Simulation summary

G-phase Pd16Si7Zr6 by r²SCAN => E_f -0.79 eV atom⁻¹
K3O5W [Cmc21] by r²SCAN+U => E_f -2.00 eV atom⁻¹
Be2HgTe4Zn [P2221] by r²SCAN+rVV10 => E_f -0.39 eV atom⁻¹
tetragonal spinel iron chromite by r²SCAN+U => E_f -2.17 eV atom⁻¹ [observed: FeCr2O4 (spinel, Fd-3m): formation enthalpy -1446.4 kJ/mol, or -2.1416 eV/atom (298 K)]
Ag2MgO4Si [Pc] by r²SCAN+rVV10 => E_f -1.97 eV atom⁻¹
AgCdMgSe4Tl [P-42c] by r²SCAN => E_f -0.67 eV atom⁻¹
BiCsTe2 [P-3m1] by r²SCAN+rVV10 => E_f -0.73 eV atom⁻¹
PbSc2Te4 [R-3m] by HSE06+D3 => E_f -1.09 eV atom⁻¹
AsCaGe [Cmcm] by r²SCAN+rVV10 => E_f -0.69 eV atom⁻¹
In2K2Ru8Sn5Ta3 [P-4m2] by r²SCAN+rVV10 => E_f -0.30 eV atom⁻¹
BiGeIMg4 [P-3m1] by r²SCAN+rVV10 => E_f -0.49 eV atom⁻¹
YZrPd2 [Amm2] by r²SCAN => E_f -0.76 eV atom⁻¹